Simulation summary

Compound & Space group & Method & Result \\
\hline
Ca3Mg2Pt3In & Amm2, No. 38 & r²SCAN & Im ε_inter at ħω = 0.5 eV 65; Im ε_inter at ħω = 0.75 eV 39; Im ε_inter at ħω = 1 eV 27; Im ε_inter at ħω = 1.25 eV 25; Im ε_inter at ħω = 1.5 eV 25; Im ε_inter at ħω = 2 eV 15 \\
C30H32N4O2S2 & P-1 & r2SCAN+rVV10 & formation energy from the elements -0.08 eV/atom \\